Simulation summary

- Mg3Al2Se6 in R3: optPBE-vdW formation energy -1.1 eV atom⁻¹
- SrPtSi3 in I4mm: PBEsol (remark: without LO-TO splitting) highest-frequency Γ mode without LO–TO splitting 369 cm^-1
- Cd3SeS2 in Cmc21: PET-OMat-S+D3(BJ) (machine-learned potential) enthalpy of mixing ΔH_mix from the P63mc end members CdS and CdSe 1.379 meV/atom
- CaCdZn3Se5 in Imm2: PBEsol computed VBM–CBM gap 1.1 eV
- α-boron in R-3m, under 2.5 GPa pressure: PET-OMAD-S (machine-learned potential) polycrystalline shear modulus in the Voigt-Reuss-Hill approximation 214.7 GPa, E_VRH 476.1 GPa, second-order elastic constant C11 463.9 GPa, second-order elastic constant C12 64.36 GPa, second-order elastic constant C13 48.78 GPa, second-order elastic constant C33 582.2 GPa; vs experiment: B (amorphous) at ambient pressure: Young's modulus 441 GPa; B (phase not stated) at ambient pressure: shear modulus 180 GPa (vapour-deposited filament with thin tungsten boride core, amorphous to extremely fine-grained)
- NaMg2AlTe4 in I-42m, under 1.5 GPa pressure: PBEsol static dielectric constant κ 8
- ordered LiMg0.5Zn0.5H3 in R3, under 3 GPa pressure: PBEsol (remark: without LO-TO splitting) highest-frequency Γ mode without LO–TO splitting 1485 cm^-1
- InSi2 in R-3m: HSE06 formation energy 0.3 eV atom⁻¹
- Hf2MoPd in P4/mmm: PBEsol+DMFT highest long-lived on-site d-electron moment in the paramagnetic (PM) phase 0.117 μB, instantaneous d-shell moment (maximum over sites) 1.712 μB, m*/m_band 1.066
- ZrAuZn4 in P6/mmm: PBEsol bulk modulus 123 GPa
- Ti3N2 in R-3c: PBEsol formation energy -1.6 eV atom⁻¹
- RhCuAl4 in P3m1: r²SCAN electron-phonon resistivity at 300 K 7 micro-ohm cm
- IrSbP in P21/c, ε_biax = +3% in the (001) plane: r²SCAN strain energy 37.33 meV/atom, average in-plane stress (σxx + σyy)/2 (tensile > 0) 10.04 GPa
- Ga5Al3Sb8 in P3m1: PBEsol second-order elastic constant C33 113.0 GPa, second-order elastic constant C44 23.64 GPa, νH 0.261, Vickers hardness (empirical model) 4.507 GPa, polycrystalline longitudinal sound velocity 4.268 km/s, vt (polycrystal) 2.427 km/s
- BaSrMgB2S6 in Cm: r²SCAN lowest ω_opt(Γ) (< 0 if imaginary) -44.11 cm^-1, one-third of the trace of the high-frequency dielectric tensor 4.680, n_avg (long-wavelength limit, mean over directions) 2.163
- ordered Zr0.5Hf0.5Ru in P4/mmm, lattice fixed to that of ZrTaRu2: r²SCAN DOS within ~0.2 eV of EF 0.285 states/eV per atom, Fermi-surface average of vF 5.217 10⁵ m/s, direction-averaged Drude plasma frequency 4.649 eV, in-plane Drude plasma frequency 4.856 eV, c-axis Drude plasma frequency 4.202 eV, (ρλ)_avg over directions 18.56 10⁻¹⁶ Ω m²
- Ta2Cu in I4/mcm: HSE06 (remark: doubtful: it includes the strain energy of another functional's geometry) formation energy 0.1 eV atom⁻¹
- pyrite-type SnO2 in Pa-3, +0.5% uniaxial strain along [111]: N12 strain energy 0.208 meV/atom, σ (uniaxial, tension positive) 1.493 GPa
- Ti2HgCl4 in C2/m: LDA (VWN) (remark: doubtful: the gap is so narrow that the bands may be inverted) directionally averaged hole effective mass (harmonic mean) 1.236 mₑ
- SrPdSb in P-6m2: LDA (remark: without LO-TO splitting) highest-frequency Γ mode without LO–TO splitting 204 cm^-1
- BaRhCu2 in R3m: PBEsol formation energy -0.1 eV atom⁻¹
- IrNiCuAl in F-43m: N12 DOS within ~0.2 eV of EF 0.432 states/eV per atom, Fermi-surface average of vF 4.668 10⁵ m/s, polycrystalline shear modulus in the Voigt-Reuss-Hill approximation 57.32 GPa, E_VRH 157.1 GPa, second-order elastic constant C11 224.6 GPa, second-order elastic constant C12 189.7 GPa
- ordered K0.5Na0.5ZrO3 in Cm: PBEsol one-third of the trace of the high-frequency dielectric tensor 3.864, n_avg (long-wavelength limit, mean over directions) 1.966
- lead zirconate in R-3c, lattice fixed to that of BaZrO3: evGW@r2SCAN computed direct band gap 3.502 eV